{"compound": "AuSnInSe3", "space_group": "No. 63", "system": "Bi_Sn, 1 in 6", "method": "LDA", "calculated energy gap between occupied and unoccupied states [eV]": 0.000}
{"compound": "InGa2TeSe2", "space_group": "No. 156", "system": "neutral V_Ga (next to 1 In and 3 Se), 48-atom cell", "method": "MS0", "calculated energy gap between occupied and unoccupied states [eV]": 0.000}
{"compound": "Fe2TiO5 (iron(III) titanate)", "space_group": "No. 15", "system": "Co_Fe, 1 in 8", "method": "PBEsol", "calculated energy gap between occupied and unoccupied states [eV]": 0.000}
{"compound": "Sb4Te2Se", "space_group": "C2/m", "system": "Br substituting for Te (site 1 of 2), 1 in 12", "method": "HSE06+D3(BJ)", "calculated energy gap between occupied and unoccupied states [eV]": 0.000}
{"compound": "Cd2Zn6S5Te3", "space_group": "P3m1", "system": "Cu substituting for Zn (site 5 of 6), 1 in 18", "method": "LDA", "calculated energy gap between occupied and unoccupied states [eV]": 0.000}
{"compound": "wolframite-type indium orthoniobate", "system": "Pt_In, 1 in 8", "method": "AM05", "calculated energy gap between occupied and unoccupied states [eV]": 0.388}
{"compound": "In3PAs2", "space_group": "No. 4", "method": "OFR2", "calculated energy gap between occupied and unoccupied states [eV]": 0.134}
{"compound": "W3MoSSe7", "space_group": "No. 6", "system": "neutral V_W (site 2 of 3), 24-atom cell", "method": "GFN1-xTB (tight binding)", "remark": "doubtful: it relaxed to a cell whose proportions differ from the given one's by over 8%", "calculated energy gap between occupied and unoccupied states [eV]": 0.000}
{"compound": "HfBr2I2", "space_group": "P2/c", "system": "neutral Br vacancy, 30-atom cell", "method": "DSH", "calculated energy gap between occupied and unoccupied states [eV]": 2.269, "cell spin magnetic moment [μ_B]": 1, "maximum atom-resolved spin moment [μ_B]": 0.287}
{"compound": "Cs2AgAuCl2Br4", "space_group": "No. 139", "system": "Se_Cl, 1 in 8", "method": "r2SCAN+D4", "calculated energy gap between occupied and unoccupied states [eV]": 0.000}
{"compound": "In3Al3As2Sb4", "space_group": "No. 8", "system": "Te_Sb (site 4 of 4), 25% Te", "method": "rev-vdW-DF2", "calculated energy gap between occupied and unoccupied states [eV]": 0.000}
{"compound": "ilmenite nickel titanium trioxide", "space_group": "R-3", "system": "K substituting for Ti, 1 in 8", "method": "HSE06", "remark": "not the ground state", "calculated energy gap between occupied and unoccupied states [eV]": 1.917, "cell spin magnetic moment [μ_B]": 13, "maximum atom-resolved spin moment [μ_B]": 1.744}
{"compound": "stannite Cu2CdSiTe4", "space_group": "I-42m", "system": "Ge substituting for Te, 5% Ge", "method": "PBEsol", "calculated energy gap between occupied and unoccupied states [eV]": 0.000}
{"compound": "Ge4Sb4S5Te5", "space_group": "No. 8", "method": "LDA", "calculated energy gap between occupied and unoccupied states [eV]": 0.000}
{"compound": "MgCdZnO3", "space_group": "No. 115", "system": "neutral V_Zn, 48-atom cell", "method": "DD-PBE0", "calculated energy gap between occupied and unoccupied states [eV]": 1.926, "cell spin magnetic moment [μ_B]": 2, "maximum atom-resolved spin moment [μ_B]": 0.471}
{"compound": "InGaAl3As5", "space_group": "No. 8", "system": "neutral V_As (site 2 of 5), 30-atom cell", "method": "RS-DDH", "calculated energy gap between occupied and unoccupied states [eV]": 0.000}